PBEsol predicts that orthorhombic Ti$_{2}$Cu$_{3}$Ga (Cmmm) (remark: without LO-TO splitting) has a highest zone-center phonon frequency of 272 cm⁻¹. PET-OMat-S (machine-learned potential) predicts that Li8Ga (I4/mmm) (remark: doubtful: it relaxed to a cell whose proportions differ from the given one's by over 8%; without LO-TO splitting) has a highest zone-center phonon frequency of 352 cm⁻¹. MACE-MPA-0 (machine-learned potential) gives Y8CoAg2 (C2/m) (remark: without LO-TO splitting) a highest zone-center phonon frequency of 152 cm⁻¹. PBEsol gives PdPtAgZn (I4/mmm) (remark: without LO-TO splitting) a highest zone-center phonon frequency of 223 cm⁻¹. PET-OMat-S (machine-learned potential) predicts that UPb2 (Cmmm) (remark: without LO-TO splitting) has a highest zone-center phonon frequency of 110 cm⁻¹. MACE-MPA-0 (machine-learned potential) predicts that hexagonal CoCuBi$_{3}$ (P6$_{3}$mc) (remark: without LO-TO splitting) has a highest zone-center phonon frequency of 138 cm⁻¹. SevenNet-0 (machine-learned potential) gives monoclinic Sc$_{3}$Au$_{2}$Zn$_{2}$In$_{2}$ (Cm) (remark: without LO-TO splitting) a highest zone-center phonon frequency of 191 cm⁻¹. PBEsol gives monoclinic Ti$_{4}$Zr$_{4}$CN (C2/m) (remark: without LO-TO splitting) a highest zone-center phonon frequency of 682 cm⁻¹. PET-OMat-S (machine-learned potential) gives tetragonal FePtPdNi$_{5}$ (P4/mmm) (remark: without LO-TO splitting) a highest zone-center phonon frequency of 271 cm⁻¹. PET-OMat-S (machine-learned potential) predicts that trigonal Cr$_{2}$TaWN$_{4}$ (P3m1) (remark: without LO-TO splitting) has a highest zone-center phonon frequency of 774 cm⁻¹. SevenNet-l3i5 (machine-learned potential) predicts that rhombohedral Hf$_{2}$Mo$_{3}$Fe (R-3m) (remark: without LO-TO splitting) has a highest zone-center phonon frequency of 261 cm⁻¹. WC gives matlockite-type BaFBr (P4/nmm) (remark: without LO-TO splitting) a highest zone-center phonon frequency of 263 cm⁻¹. HSE06+D3(BJ) predicts that C26H17F2NO4 (P-1) (at 6 GPa) (remark: doubtful: the cell isn't fully relaxed; without LO-TO splitting) has a highest zone-center phonon frequency of 3353 cm⁻¹. MACE-MPA-0 (machine-learned potential) predicts that monoclinic Ba$_{3}$IrO$_{6}$ (C2/m) (remark: without LO-TO splitting) has a highest zone-center phonon frequency of 657 cm⁻¹. PET-MAD-S 1.6 (machine-learned potential) predicts that trigonal Ca$_{3}$Mg$_{6}$Sb$_{2}$NAs$_{3}$ (P31m) (remark: without LO-TO splitting) has a highest zone-center phonon frequency of 569 cm⁻¹. PET-MAD-S 1.6 (machine-learned potential) gives Mg3Cd4Se7 (R3m) (remark: without LO-TO splitting) a highest zone-center phonon frequency of 322 cm⁻¹. PBEsol gives orthorhombic Co$_{2}$NiPtAl$_{4}$ (Pmm2) (remark: without LO-TO splitting) a highest zone-center phonon frequency of 372 cm⁻¹. PET-OMat-S (machine-learned potential) gives orthorhombic RuNi$_{6}$Pd$_{2}$ (Immm) (remark: without LO-TO splitting) a highest zone-center phonon frequency of 245 cm⁻¹. SevenNet-l3i5+D3(BJ) (machine-learned potential) predicts that monoclinic NaLiH$_{2}$S$_{2}$ (Pm) (remark: without LO-TO splitting) has a highest zone-center phonon frequency of 2607 cm⁻¹. PBEsol predicts that hexagonal LuAu$_{2}$ (P6/mmm) (+2.4% uniaxial strain parallel to [0001]) (remark: without LO-TO splitting) has a highest zone-center phonon frequency of 159 cm⁻¹. PET-OMat-S (machine-learned potential) gives VRu8 (I4/mmm) (remark: without LO-TO splitting) a highest zone-center phonon frequency of 222 cm⁻¹. PET-OMat-S (machine-learned potential) predicts that trigonal Mg$_{2}$Zn$_{2}$Se$_{3}$Te (P3m1) (remark: without LO-TO splitting) has a highest zone-center phonon frequency of 320 cm⁻¹. PBEsol gives orthorhombic CsHg$_{2}$AlTe$_{4}$ (I222) (remark: without LO-TO splitting) a highest zone-center phonon frequency of 313 cm⁻¹. PET-OMat-S (machine-learned potential) predicts that hexagonal MoNi$_{3}$ (P6$_{3}$/mmc) (remark: without LO-TO splitting) has a highest zone-center phonon frequency of 259 cm⁻¹. PBEsol predicts that In2AlP2As (Cm) (remark: without LO-TO splitting) has a highest zone-center phonon frequency of 413 cm⁻¹. MACE-MPA-0 (machine-learned potential) gives hexagonal Ti$_{2}$ScN (P6$_{3}$/mmc) (remark: without LO-TO splitting) a highest zone-center phonon frequency of 504 cm⁻¹. PET-OMat-S (machine-learned potential) gives MnFe3C4 (Pmm2) (remark: without LO-TO splitting) a highest zone-center phonon frequency of 691 cm⁻¹. PET-MAD-S 1.6 (machine-learned potential) predicts that tetragonal HfPd$_{9}$Si$_{2}$ (P4/mmm) (remark: without LO-TO splitting) has a highest zone-center phonon frequency of 232 cm⁻¹. PET-OMat-S (machine-learned potential) predicts that orthorhombic FeCoPtMn$_{5}$ (Pmm2) (remark: without LO-TO splitting) has a highest zone-center phonon frequency of 253 cm⁻¹. HSE06 predicts that hexagonal RhRu$_{6}$Pt (P-6m2) (remark: without LO-TO splitting) has a highest zone-center phonon frequency of 234 cm⁻¹. PET-OMat-S (machine-learned potential) gives rhombohedral Pb$_{3}$HgZn$_{3}$S$_{7}$ (R3m) (remark: without LO-TO splitting) a highest zone-center phonon frequency of 299 cm⁻¹. PBEsol gives tetragonal CoPt$_{4}$Ni$_{3}$ (I4/mmm) (remark: without LO-TO splitting) a highest zone-center phonon frequency of 247 cm⁻¹.